Calculated properties

Formula & Case & Theory & Remark & Result \\
\hline
gas-phase cleavage of Mo(CO)4(OH2)⁺ into Mo(CO)3(OH2) and CO with charge retention on CO & - & ωB97M-V//ωB97X-D3(BJ) & not checked against measurements; far from the other functionals & dissociation energy (T = 0 K) 8.54 eV \\
chlorinated monoclinic HfO2(-111), with 9.2 Cl per nm² & reaction Hf(C2H5)3* + Cl* → Hf vacancy + HfCl(C2H5)3(g) at a top Hf atom (originally bonded to 4 O and 3 Cl), 1.31 nm² cell & ωB97M-V//r²SCAN+rVV10 & not checked against measurements; includes the strain of a crowded layer; may include a rearrangement of the surface & desorption energy (E_des) of the etch product 1.82 eV \\